Simulation summary

When the third intermediate in the aqueous cleavage of the Si-O bond of SiF3-OSi(NH2)3 (a cluster model of silicon oxynitride) by H3PO4 (3 further explicit waters, etchant at 1 mol/L, associative path; at this point: adduct) is calculated with ωB97M-V/SMD//B3LYP-D4, the bond order (Wiberg) of the Si–O linkage to the departing fragment is 0.52, the net atomic charge of the silicon centre from intrinsic atomic orbitals is 1.92 e and the leaving-oxygen IAO charge is -1.00 e.

We ran HISS on a Nb dopant on a Mg site (Nb_Mg) in magnesium monoxide (N↑ − N↓ equivalent to 0 μB at q = +3 and 1 μB at q = +2) (remark: the carrier changes its orbital on the way; such barriers missed their lab check, and real ones can be far lower) and found that its Marcus activation energy for electron capture by the defect in charge state +3 is 2.16 eV, its ΔEb for hole capture, q = +2 (classical, from potential energy curves along the configuration coordinate) is 0.58 eV and its activation barrier for capture of a hole at charge +2, Marcus model is 0.53 eV.

When the reaction C=C + HBr → C(Br)-CH of one molecule with one C=C bond in hydrogenated amorphous carbon (a-C:H) with 36% H (modelled as C96H54) (at one 1.34 Å bond picked as typical, with the attacked C bonded to 1 H and 2 C, and the double bond's other C to 3 C at angles of 113° and 127° to the bond) is calculated with r2SCAN+rVV10 (remark: this method missed its lab check on reaction energies; the glass is a bond-switching model), the ΔrG at 25 °C and gas partial pressures of 1 bar each is 1.19 eV, the ΔrG at 400 °C and gas partial pressures of 1 bar each is 1.84 eV and the ΔrG at 900 °C and gas partial pressures of 1 bar each is 2.69 eV.

When a substitutional nitrogen impurity (N_O) in an amorphous oxide of Ga and Zn in the atomic ratio 1:1 (in place of an O atom that had two Ga neighbors at 1.86 and 1.87 Å and one Zn neighbor at 1.93 Å) is calculated with HISS (remark: a learned potential made the glass; not checked against measurements, and a related check on crystals missed; a single hole may be bound too weakly; one site in one model), the effective two-electron correlation energy (U_eff) is 1.19 eV.

When a C–Sc defect pair (C_O–Sc_Zr) in monoclinic zirconium oxide (P2₁/c) (charge 0, spin 1/2, on the O site with 3 Zr at a mean 2.09 Å, about C1 symmetry, nucleus: O with 4 Zr at 2.12 to 2.30 Å, 2.64 Å from the atom with the most spin) is calculated with r2SCAN on HSE06 geometries (remark: this charge is never the stable one), the electric quadrupole interaction constant eQV_zz/h of O-17 is -0.76 MHz and the N↑ − N↓ in the atom's Voronoi cell is 0.037 electrons.

When the reaction O-ZnCl* + H2O → O-Zn(OH)* + HCl (co-reactant's ligand exchange; following O-H* + ZnCl2 → O-ZnCl* + HCl; the grafted Zn is bonded to one O and one OH of the surface) on hydroxylated wurtzite ZnO(0001), with 5.6 bridging OH per nm² (slab area 1.08 nm² per cell) is calculated with r2SCAN+rVV10 (remark: the polar slab has an unscreened field; the reference surface relaxed to a lower form; the surface rearranged as it relaxed), the calculated E_LUMO − E_HOMO of the thin slab before the step (surface states counted) is 1.13 eV.

We ran r2SCAN+rVV10//rev-vdW-DF2 on the dissociation of adsorbed CH₂ into adsorbed CH and H on the Co/Si-terminated CoSi₂(110) surface (remark: the same calculation in rev-vdW-DF2 missed its lab check; a much lower path may exist) and found that its energy barrier for the surface reaction from the adsorbed initial state is 1.42 eV.

When the dissociation of adsorbed H₂O into adsorbed OH and H on the Si/Ti-terminated Ti₅Si₃(0001) surface is calculated with rev-vdW-DF2 (remark: this method missed its lab check; the program warned about an electronic state), the energy barrier for the surface reaction from the adsorbed initial state is 0.24 eV and the energy of the activated complex relative to the reactant in the gas phase is -0.66 eV.